[r2SCAN+rVV10//rev-vdW-DF2] splitting of surface-bound SiH₄ into adsorbed SiH₃ and one hydrogen adatom on the silicon-terminated (112) face of tetragonal MoSi₂ precovered with 12.1 oxygen atoms per square nanometer, 1.24 nm² cell (remark: the same calculation in rev-vdW-DF2 missed its lab check on clean surfaces' barriers; the layer has a lower arrangement that the search missed; the barrier may be too high, as the path starts above the reactants' lowest state; the surface itself rearranges; the layer rearranges into a higher form than its reference, and a lower one may exist; may include a further rebuilding of the surface): transition-state energy relative to the gas-phase reactant = 0.46 eV